DFT results

At the r2SCAN+rVV10 level, a surface O atom (bonded to 2 Hf, and to Hf of the adsorbate; 0.6 Å below the adsorbate-free surface's top heavy atom; one of 2 alike) beside the adsorbed product of the step O-H* + (O)2Hf(C5H5)(NMe2)* → (O)3Hf(C5H5)* + HNMe2 (earlier: HfCp(NMe2)3 binds at O-H and loses NMe2 as HNMe2, then the grafted group loses NMe2 as HNMe2 to another O-H) on hydroxylated (-111) surface of monoclinic HfO₂ with 2.3 terminal and 2.3 bridging OH groups per nm² (surface coverage 0.76 nm⁻²) (remark: the product may have lower forms) shows a shortest O–Hf bond of 2.12 Å, a longest O–Hf bond length of 2.22 Å and an O–Hf bond length to the adsorbate of 1.97 Å.